fluorinated ($\bar{1}$11) facet of m-ZrO$_2$ carrying 18.0 F per square nanometre, reaction Zr(SCH3)* + 3 F* → Zr vacancy + ZrF3(SCH3)(g) at a top Zr atom (originally bonded to 6 F; already out on the surface, 6.4 Å from its lattice site), in a rebuilt form of the surface, 1.33 nm² cell
functional: rev-vdW-DF2//r2SCAN+rVV10
remark: not checked against measurements; the surface has many rebuilt forms, and lower ones may exist; the surface is metastable, as it has a lower form
energy cost of releasing the etch product from the surface into the gas phase: 2.09 eV

α-AlF$_3$(01$\bar{1}$2), 5c site, reaction Al(tfac)3* → Al vacancy + Al(tfac)3(g) (tfac = trifluoroacetylacetonate) at a top Al atom (originally bonded to 5 F), 1.92 nm² cell
functional: ωB97M-V//r2SCAN+rVV10
remark: not checked against measurements; a state may be metastable; crowded by its periodic images
energy cost of releasing the etch product from the surface into the gas phase: 3.66 eV